With r²SCAN+rVV10, we obtain for rhombohedral KTbS2 (R-3m) (at a temperature of 600 K) a cubic anharmonic force as a percentage of the harmonic force at classical thermal displacements of 28, a percentage contribution of four-phonon processes to the scattering of heat-carrying phonons of 13 and a Wigner coherence term as a percentage of total κL of 4.

Calculations on trigonal InAlWO6 (P-31c) (at a temperature of 600 K) with r2SCAN yield a cubic anharmonic force as a percentage of the harmonic force at classical thermal displacements of 19, a percentage contribution of four-phonon processes to the scattering of heat-carrying phonons of 7 and a Wigner coherence term as a percentage of total κL of 15.

Calculations on orthorhombic Ba2GeS3F2 (Pnma) (at a temperature of 600 K) with r2SCAN yield a cubic anharmonic force as a percentage of the harmonic force at classical thermal displacements of 28, a percentage contribution of four-phonon processes to the scattering of heat-carrying phonons of 11 and a Wigner coherence term as a percentage of total κL of 15.

With r2SCAN, we obtain for trigonal Cs2Al2Sb2O7 (P-3m1) (at a temperature of 600 K) a cubic anharmonic force as a percentage of the harmonic force at classical thermal displacements of 25, a percentage contribution of four-phonon processes to the scattering of heat-carrying phonons of 20 and a Wigner coherence term as a percentage of total κL of 21.

Calculations on Ti(PO4)F (C2/c) (at 300 K) with r2SCAN yield a cubic anharmonic force as a percentage of the harmonic force at classical thermal displacements of 13, a percentage contribution of four-phonon processes to the scattering of heat-carrying phonons of 11 and a Wigner coherence term as a percentage of total κL of 7.

Calculations on SrCu3Mn4O12 (Im-3) (at 600 K) with r²SCAN+U yield a cubic anharmonic force as a percentage of the harmonic force at classical thermal displacements of 21, a percentage contribution of four-phonon processes to the scattering of heat-carrying phonons of 6 and a Wigner coherence term as a percentage of total κL of 10.

With r²SCAN+U, we obtain for triclinic SrMn2(P2O7)2 (P-1) (at a temperature of 600 K) a cubic anharmonic force as a percentage of the harmonic force at classical thermal displacements of 19, a percentage contribution of four-phonon processes to the scattering of heat-carrying phonons of 26 and a Wigner coherence term as a percentage of total κL of 39.

Calculations on spinel CdSc2Se4 (at a temperature of 600 K) with r²SCAN+rVV10 yield a cubic anharmonic force as a percentage of the harmonic force at classical thermal displacements of 29, a percentage contribution of four-phonon processes to the scattering of heat-carrying phonons of 19 and a Wigner coherence term as a percentage of total κL of 12.

With r2SCAN, we obtain for monoclinic Ir4Si5 (P2_1/m) (at a temperature of 300 K) a cubic anharmonic force as a percentage of the harmonic force at classical thermal displacements of 14, a percentage contribution of four-phonon processes to the scattering of heat-carrying phonons of 5 and a Wigner coherence term as a percentage of total κL of 3.

Calculations on orthorhombic InCrSe3 (Pnma) (at a temperature of 300 K) with r²SCAN+rVV10 yield a cubic anharmonic force as a percentage of the harmonic force at classical thermal displacements of 18, a percentage contribution of four-phonon processes to the scattering of heat-carrying phonons of 9 and a Wigner coherence term as a percentage of total κL of 2.

Calculations on rock-salt TiN (Fm-3m) (at 600 K) with r2SCAN yield a cubic anharmonic force as a percentage of the harmonic force at classical thermal displacements of 18, a percentage contribution of four-phonon processes to the scattering of heat-carrying phonons of 38 and a Wigner coherence term as a percentage of total κL of 1.

Calculations on BaTm2ZnO5 (Pnma) (at 600 K) with r2SCAN yield a cubic anharmonic force as a percentage of the harmonic force at classical thermal displacements of 20, a percentage contribution of four-phonon processes to the scattering of heat-carrying phonons of 10 and a Wigner coherence term as a percentage of total κL of 28.

Calculations on orthorhombic scandium monogermanide (ScGe) (Cmcm) (at a temperature of 300 K) with r2SCAN yield a cubic anharmonic force as a percentage of the harmonic force at classical thermal displacements of 14, a percentage contribution of four-phonon processes to the scattering of heat-carrying phonons of 9 and a Wigner coherence term as a percentage of total κL of 1.

With r2SCAN, we obtain for rhombohedral Tm6UO12 (R-3) (at a temperature of 600 K) a cubic anharmonic force as a percentage of the harmonic force at classical thermal displacements of 19, a percentage contribution of four-phonon processes to the scattering of heat-carrying phonons of 22 and a Wigner coherence term as a percentage of total κL of 24.

Calculations on monoclinic lanthanum(III) selenide (La2Se3) (P2_1/m) (at a temperature of 300 K) with r²SCAN+rVV10 yield a cubic anharmonic force as a percentage of the harmonic force at classical thermal displacements of 18, a percentage contribution of four-phonon processes to the scattering of heat-carrying phonons of 5 and a Wigner coherence term as a percentage of total κL of 6.

Calculations on tetragonal platinum(II) sulfide (PtS) (P4_2/m) (at a temperature of 300 K) with r2SCAN yield a cubic anharmonic force as a percentage of the harmonic force at classical thermal displacements of 12, a percentage contribution of four-phonon processes to the scattering of heat-carrying phonons of 17 and a Wigner coherence term as a percentage of total κL of 0.00.

Calculations on hexagonal Ce3AlVS7 (P6_3) (at a temperature of 600 K) with r2SCAN yield a cubic anharmonic force as a percentage of the harmonic force at classical thermal displacements of 25, a percentage contribution of four-phonon processes to the scattering of heat-carrying phonons of 8 and a Wigner coherence term as a percentage of total κL of 25.

With r2SCAN, we obtain for tetragonal Ag2AlBO4 (I-4) (at a temperature of 300 K) a cubic anharmonic force as a percentage of the harmonic force at classical thermal displacements of 15, a percentage contribution of four-phonon processes to the scattering of heat-carrying phonons of 29 and a Wigner coherence term as a percentage of total κL of 13.

With r2SCAN, we obtain for tetragonal SrCu2O2 (I4_1/amd) (at a temperature of 300 K) a cubic anharmonic force as a percentage of the harmonic force at classical thermal displacements of 24, a percentage contribution of four-phonon processes to the scattering of heat-carrying phonons of 19 and a Wigner coherence term as a percentage of total κL of 13.

Calculations on BaGa2O4 (Ama2) (at 300 K) with r2SCAN yield a cubic anharmonic force as a percentage of the harmonic force at classical thermal displacements of 18, a percentage contribution of four-phonon processes to the scattering of heat-carrying phonons of 29 and a Wigner coherence term as a percentage of total κL of 37.

With r2SCAN, we obtain for trigonal Ba3HfZr2O9 (P-3m1) (at a temperature of 600 K) a cubic anharmonic force as a percentage of the harmonic force at classical thermal displacements of 20, a percentage contribution of four-phonon processes to the scattering of heat-carrying phonons of 26 and a Wigner coherence term as a percentage of total κL of 30.

Calculations on orthorhombic CeSi3N5 (P2_12_12_1) (at a temperature of 300 K) with r2SCAN yield a cubic anharmonic force as a percentage of the harmonic force at classical thermal displacements of 12, a percentage contribution of four-phonon processes to the scattering of heat-carrying phonons of 5 and a Wigner coherence term as a percentage of total κL of 7.

With r²SCAN+rVV10, we obtain for tetragonal ErAgTe2 (P-42_1m) (at a temperature of 300 K) a cubic anharmonic force as a percentage of the harmonic force at classical thermal displacements of 23, a percentage contribution of four-phonon processes to the scattering of heat-carrying phonons of 12 and a Wigner coherence term as a percentage of total κL of 12.

With r2SCAN, we obtain for Sc2Se3 (Fddd) (at 300 K) a cubic anharmonic force as a percentage of the harmonic force at classical thermal displacements of 18, a percentage contribution of four-phonon processes to the scattering of heat-carrying phonons of 4 and a Wigner coherence term as a percentage of total κL of 6.

With r2SCAN, we obtain for cubic ordered Cd0.25Zn0.75S (P-43m) (at a temperature of 300 K) a cubic anharmonic force as a percentage of the harmonic force at classical thermal displacements of 21, a percentage contribution of four-phonon processes to the scattering of heat-carrying phonons of 19 and a Wigner coherence term as a percentage of total κL of 1.

With r2SCAN, we obtain for rhombohedral SrGe(BO3)2 (R-3) (at a temperature of 600 K) a cubic anharmonic force as a percentage of the harmonic force at classical thermal displacements of 18, a percentage contribution of four-phonon processes to the scattering of heat-carrying phonons of 11 and a Wigner coherence term as a percentage of total κL of 9.

Calculations on YB12 (Fm-3m) (at 600 K) with r2SCAN yield a cubic anharmonic force as a percentage of the harmonic force at classical thermal displacements of 19, a percentage contribution of four-phonon processes to the scattering of heat-carrying phonons of 5 and a Wigner coherence term as a percentage of total κL of 9.

Calculations on tetragonal Cu2AlBS4 (I-4) (at a temperature of 600 K) with r2SCAN yield a cubic anharmonic force as a percentage of the harmonic force at classical thermal displacements of 24, a percentage contribution of four-phonon processes to the scattering of heat-carrying phonons of 18 and a Wigner coherence term as a percentage of total κL of 8.

With r²SCAN+rVV10, we obtain for monoclinic Cs2Ge2S5 (C2/c) (at a temperature of 300 K) a cubic anharmonic force as a percentage of the harmonic force at classical thermal displacements of 20, a percentage contribution of four-phonon processes to the scattering of heat-carrying phonons of 14 and a Wigner coherence term as a percentage of total κL of 33.

Calculations on rhombohedral AlGeTe (R-3m) (at a temperature of 300 K) with r²SCAN+rVV10 yield a cubic anharmonic force as a percentage of the harmonic force at classical thermal displacements of 16, a percentage contribution of four-phonon processes to the scattering of heat-carrying phonons of 10 and a Wigner coherence term as a percentage of total κL of 0.00.

Calculations on zincochromite (zinc chromite) (at a temperature of 300 K) with r²SCAN+U yield a cubic anharmonic force as a percentage of the harmonic force at classical thermal displacements of 15, a percentage contribution of four-phonon processes to the scattering of heat-carrying phonons of 5 and a Wigner coherence term as a percentage of total κL of 1.

Calculations on Ba2LuFeO6 (Fm-3m) (at 600 K) with r²SCAN+U yield a cubic anharmonic force as a percentage of the harmonic force at classical thermal displacements of 21, a percentage contribution of four-phonon processes to the scattering of heat-carrying phonons of 10 and a Wigner coherence term as a percentage of total κL of 9.